Calculated properties

Compound, Space group, Case, Functional, Remark, Substitution energy [eV]
Ti2TaAl9, #2, "Zn-on-Al substitution (site 3 of 4), 1 in 18", PBEsol, -, 0.46
alpha-tantalum hemicarbide, #164, "Na-on-Ta substitution, 1 in 18", BEEF-vdW, -, 4.54
HfZr4Zn3, #123, "Ta-on-Zr substitution (next to 4 Hf, 4 Zn and 4 Zr), 1 in 16", N12, doubtful: it includes the strain energy of another functional's geometry, 0.80
ZrS, P4/nmm, "Pb substituting for Zr, 1 in 16", PET-OMAD-S (machine-learned potential), -, 3.53
Zn2SiO4 (zinc silicate), #122, "C-on-Si substitution, 1 in 8", PET-OMat-S (machine-learned potential), -, 5.71
YCoGa5, #123, "Ni-on-Co substitution, 1 in 4", r2SCAN, -, -0.16
LuScO3, P63/mmc, "La substituting for Sc, 1 in 6", vdW-DF-C09, doubtful: it includes the strain energy of another functional's geometry, 1.85
RhIn5, I4/mcm, "Sn substituting for In (10-fold site), 1 in 20", r2SCAN, -, 0.26